{"formula": "dichromium carbide", "sg": "No. 164", "case": "no spin", "xc": "r2SCAN meta-GGA", "crystal density [g/cm³]": 6.64, "cohesive energy per atom [eV atom⁻¹]": 4.75, "DOS(EF) [per eV per atom]": 0.691}
{"formula": "LaMgNiN3", "sg": "P4/nmm", "xc": "r2SCAN meta-GGA", "crystal density [g/cm³]": 5.45, "formation energy with respect to competing phases [meV per atom]": 271, "cohesive energy per atom [eV atom⁻¹]": 4.62, "DOS(EF) [per eV per atom]": 0.25}
{"formula": "BaLa5Ga3", "sg": "P21/c", "xc": "r2SCAN meta-GGA", "crystal density [g/cm³]": 5.89, "formation energy with respect to competing phases [meV per atom]": 37, "cohesive energy per atom [eV atom⁻¹]": 3.81, "DOS(EF) [per eV per atom]": 0.48}
{"formula": "alpha-niobium(IV) oxide", "experimental value": "density = 5.9 g/cm³ (X-ray), cohesive energy = 6.9272 eV per atom (tetragonal, 0 K)", "xc": "r2SCAN meta-GGA", "crystal density [g/cm³]": 5.88, "formation energy with respect to competing phases [meV per atom]": -20, "cohesive energy per atom [eV atom⁻¹]": 6.83}
{"formula": "vanadia", "sg": "No. 44", "experimental value": "V2O5 (Pmmn): cohesive energy = 5.56 eV per atom; V2O5 (α, Pmmn): density = 3.4 g/cm³", "xc": "r2SCAN meta-GGA", "crystal density [g/cm³]": 3.38, "formation energy with respect to competing phases [meV per atom]": 9, "cohesive energy per atom [eV atom⁻¹]": 5.81}
{"formula": "GaHfF7", "sg": "No. 14", "xc": "r2SCAN+rVV10", "crystal density [g/cm³]": 5.90, "formation energy with respect to competing phases [meV per atom]": 11, "cohesive energy per atom [eV atom⁻¹]": 5.36}
{"formula": "Pd2CuZn3", "sg": "No. 123", "case": "no spin", "xc": "r2SCAN meta-GGA", "crystal density [g/cm³]": 9.73, "cohesive energy per atom [eV atom⁻¹]": 3.17, "DOS(EF) [per eV per atom]": 0.255}
{"formula": "LaRuSi", "sg": "No. 129", "xc": "r2SCAN+rVV10", "crystal density [g/cm³]": 6.98, "formation energy with respect to competing phases [meV per atom]": -29, "cohesive energy per atom [eV atom⁻¹]": 6.08, "DOS(EF) [per eV per atom]": 0.73}
{"formula": "gallium(III) phosphate", "sg": "No. 63", "experimental value": "GaPO4 (trigonal, P3121): density = 3.567 g/cm³", "xc": "r2SCAN meta-GGA", "crystal density [g/cm³]": 4.14, "formation energy with respect to competing phases [meV per atom]": 84, "cohesive energy per atom [eV atom⁻¹]": 5.16}
{"formula": "schafarzikite-type CoAs2O4", "xc": "r2SCAN+U", "crystal density [g/cm³]": 4.56, "formation energy with respect to competing phases [meV per atom]": -13}
{"formula": "MnWO4(SeO3)", "sg": "R-3m", "xc": "r2SCAN+U+rVV10", "crystal density [g/cm³]": 5.54, "formation energy with respect to competing phases [meV per atom]": 84}
{"formula": "AgFeBr4", "sg": "No. 112", "xc": "r2SCAN+U+rVV10", "crystal density [g/cm³]": 4.27, "formation energy with respect to competing phases [meV per atom]": 40}
{"formula": "CdTe", "sg": "Pnma", "experimental value": "CdTe (zincblende, F-43m): density = 5.8 g/cm³ (300 K), cohesive energy = 2.08 eV per atom", "xc": "r2SCAN+rVV10", "crystal density [g/cm³]": 5.60, "formation energy with respect to competing phases [meV per atom]": 38, "cohesive energy per atom [eV atom⁻¹]": 2.38}
{"formula": "gray As", "sg": "R-3m", "experimental value": "density = 5.73 g/cm³ (grey, trigonal, 298 K)", "xc": "DFT-LDA", "crystal density [g/cm³]": 6.09, "formation energy with respect to competing phases [meV per atom]": 0, "DOS(EF) [per eV per atom]": 0.08}
{"formula": "RhAu3Sb2", "sg": "P21/m", "xc": "r2SCAN+rVV10", "crystal density [g/cm³]": 12.81, "formation energy with respect to competing phases [meV per atom]": 158, "cohesive energy per atom [eV atom⁻¹]": 3.91, "DOS(EF) [per eV per atom]": 0.31}
{"formula": "CrZrSe3F", "sg": "No. 164", "xc": "r2SCAN+rVV10", "crystal density [g/cm³]": 5.15, "formation energy with respect to competing phases [meV per atom]": 109, "cohesive energy per atom [eV atom⁻¹]": 4.80}